rhombohedral Cd6HgTe7 in R3m, neutral missing Te atom (v_Te) (site 3 of 7), 42 atoms per supercell
functional: sX-LDA
calculated widest DOS gap near the Fermi level EF: 0.868 eV
calculated occupied-unoccupied gap: 0.868 eV